Simulation summary

| compound | space group | method | r2SCAN band gap without spin-orbit coupling [eV] | measured |
|---|---|---|---|---|
| YAcUO6 | P-31c | r2SCAN | 2.44 | - |
| monoclinic LaPS4 | P2_1/m | r2SCAN | 2.47 | - |
| monoclinic C8H10N4OS2 | P2_1 | r2SCAN | 1.54 | - |
| orthorhombic SbSBr (antimony sulfobromide) | Pnma | r2SCAN | 1.99 | optical gap = 2.22 eV (optical absorption) |
| monoclinic Hg3H2As2O8 | C2/c | r2SCAN | 2.72 | - |
| triclinic NiS6Br2 | P-1 | r2SCAN | 0.82 | - |
| triclinic YTa3O9 | P1 | r2SCAN | 3.49 | - |
| triclinic ZrSeSI2 | P-1 | r2SCAN | 1.44 | - |
| Cs2LiGaP2 | Ibam | r2SCAN | 1.64 | - |
| LaAsS3 | Pna21 | r2SCAN | 1.39 | - |
| triclinic C8H8ClN3O5Ru | P-1 | r2SCAN | 2.56 | - |
| orthorhombic Sr2ZrGeS5 | Cmc2_1 | r2SCAN | 0.43 | - |
| triclinic C25H35NO4 | P1 | r2SCAN | 3.70 | - |
| monoclinic PdSe2Cl2 | C2/m | r2SCAN | 0.32 | - |
| monoclinic CuInTeS | Cc | r2SCAN | 0.49 | - |
| SrLa2Ta2N6 | I4/mmm | r2SCAN | 0.35 | - |